According to DFT-PBEsol, orthorhombic PdRb2F3I (space group Amm2) has a theoretical bandgap of 0.6 eV. According to M06-2X, trigonal PtSn2Se6 (space group P-3m1) has a theoretical bandgap of 2.6 eV. According to DFT (LDA), rhombohedral GaIn6N2Sb5 (space group R3m) has a theoretical bandgap of 0.0 eV. In the lab, unstrained Se (P3121) shows a band gap of 1.74 eV. At the HSE06+D3(BJ) level, Se (space group C2/c) (+1% biaxial strain in the (001) plane) shows a theoretical bandgap of 1.8 eV. At the EV93 level, trigonal SiBi4Te7 (space group P-3m1) (under biaxial strain of +1.5% in the (0001) plane, other dimensions fixed) shows a theoretical bandgap of 0.7 eV. At the DFT-PBEsol level, monoclinic GaCd2AgS2Se2 (space group Cm) shows a theoretical bandgap of 0.0 eV. According to DFT-r2SCAN, monoclinic Ag3Cu2Pd2 (space group Cm) (biaxially strained by +3% in the (010) plane) has a theoretical bandgap of 0.0 eV. According to optPBE-vdW, La2SnCl2 (space group R-3m) has a theoretical bandgap of 0.2 eV. According to DFT-HSE06, hexagonal AlVO3 (space group P63/mmc) (↑↑ spin arrangement) (remark: doubtful) has a theoretical bandgap of 2.9 eV. According to PBEsol+DMFT, tetragonal NbMoHf (space group P4/nmm) has a theoretical bandgap of 0.0 eV. According to HSEsol, trigonal IrLi2AgH6 (space group P-3m1) has a theoretical bandgap of 2.9 eV. According to M08-HX, RbMgCrCl6 (space group P312) has a theoretical bandgap of 7.0 eV. At the MVS level, tetragonal Fr2AsOF5 (space group I4mm) (uniaxial strain ε = -1.6% along [110]) shows a theoretical bandgap of 4.6 eV. At the DFT-r2SCAN level, MgIrLi2 (space group F-43m) shows a theoretical bandgap of 0.0 eV. According to PBE0@PBE, monoclinic ordered W0.5Mo0.5S0.5Se1.5 (space group Pm) (uniaxial strain ε = -1.6% along [010]) has a theoretical bandgap of 2.0 eV. At the DFT-HSE06 level, trigonal WTeO6 (space group P3) shows a theoretical bandgap of 3.5 eV. According to DFT-r2SCAN, triclinic AuPd3Lu (space group P1) has a theoretical bandgap of 0.0 eV. According to SOGGA, rhombohedral ordered Hg0.5Zn0.5S0.75Te0.25 (space group R3m) (under biaxial strain of +1% in the (11-20) plane, other dimensions fixed) has a theoretical bandgap of 0.0 eV. According to MS-PBEl, hexagonal ZrNbN2 (space group P-6m2) (lattice fixed to that of HfZrN2) has a theoretical bandgap of 0.0 eV. Measurements on unstrained WB (β, orthorhombic Bf CrB-type, Cmcm) find a band gap of 0 eV (metallic, no gap). According to HSE03, β-WB (space group Cmcm) (biaxially strained by +2.4% in the (001) plane) has a theoretical bandgap of 0.0 eV. According to DFT-HSE06, V7Rh (space group I4/mmm) has a theoretical bandgap of 0.0 eV. At the revPBE0 level, trigonal Al6Se5S (space group P3m1) shows a theoretical bandgap of 2.8 eV. According to r²SCAN0, orthorhombic Cu2GeSSe2 (space group Cmc21) has a theoretical bandgap of 2.0 eV. According to DFT-HSE06, rhombohedral Lu3Y5Sb8 (space group R-3m) (lattice fixed to that of Y5Sc3Sb8) has a theoretical bandgap of 0.0 eV.